Calculated properties

SnBiSbTe4 (space group R3m) by r²SCAN → CBM effective mass 0.15 m0